Simulation summary

[r2SCANh] SrV3O7 [Pmmn], Fe substituting for V (10-fold site), 16.7% Fe: calculated max. energy gap near EF = 1.446 eV, calculated electronic gap between occupied and empty levels = 1.446 eV, net spin magnetic moment per cell = 8.999 μB, maximum atom-resolved spin moment = 3.984 μB
[SevenNet-l3i5 (machine-learned potential)] La4RhIn [C2/c], Cd substituting for In, 1 in 4: substitution energy = 0.4 eV
[HSE] Al₄As₃Sb [Cm, No. 8], Si substitutional on As (site 3 of 4), 1/12 substitution (remark: doubtful: the cell isn't fully relaxed): calculated max. energy gap near EF = 1.227 eV, calculated electronic gap between occupied and empty levels = 0.000 eV
[GGA-PBEsol] Cd2GeSe4 [Fmm2]: 50th-percentile optical transition energy = 4.494 eV
[BEEF-vdW] LaPd₄Sn₂ (001) surface [P4₂/mnm, No. 136], 10.6 Å thick (remark: doubtful: it includes the strain energy of another functional's geometry): surface formation energy = 1.2 J/m2
[PET-MAD-S 1.6 (machine-learned potential)] In2Ga2BAs5 [R3m]: c44 = 33.30 GPa, polycrystalline Poisson's ratio ν (Hill average) = 0.274, empirically predicted hardness HV = 5.186 GPa, polycrystalline longitudinal sound velocity = 4.516 km/s, transverse wave speed cT in a polycrystalline solid = 2.518 km/s, elastic Debye temperature θD = 292.9 K
[DFT-LDA] KMoPO5Cl [P4/nmm], (100) surface, 9.7 Å film (remark: doubtful: it includes the strain energy of another functional's geometry): surface formation energy = 0.7 J/m2
[r²SCAN] NbCuIn2 [P4/mmm], Ti substituting for Nb, 1 in 8: average DOS within approximately ±0.4 eV of the Fermi level = 0.282 states/eV per atom
[GGA-PBEsol] BiAsSe3, neutral Se vacancy (next to 3 Bi) in a sheet, 45-atom cell, from the pure elements (remark: doubtful): formation energy = 1.0 eV
[r²SCAN] VWMoRu (110) surface [F4̄3m, No. 216], 8.7 Å thick: surface formation energy = 2.9 J/m2
[HSE06+D3(BJ)] In₂Ga₂S₃Te [P3m1, No. 156], neutral In vacancy (site 1 of 2), 32-atom supercell: calculated max. energy gap near EF = 1.014 eV, calculated electronic gap between occupied and empty levels = 0.000 eV, maximum atom-resolved spin moment = 0.091 μB
[GGA-PBEsol] Sn₆S₂SeTe₃ [C2/m, No. 12]: formation energy = -0.4 eV/atom
[r²SCAN] fergusonite LaNbO₄ [C2/c, No. 15], In substitutional on Nb, 1/4 substitution: substitution energy = 9.0 eV
[MS1] Cs2GeCl5Br [I4mm], (100) surface, 14.7 Å film: ionisation energy = 6.9 eV
[HSE] La₃PdPt₃Ga₄ [Imm2, No. 44]: formation energy = -1.1 eV/atom
[LAK] GeSi₄ (101) surface [I4₁/amd, No. 141], 11.5-Å-thick slab passivated with hydrogen (remark: doubtful: it includes the strain energy of another functional's geometry): E_surf with the bulk solid and H₂ molecules as reference states = 0.072 J/m2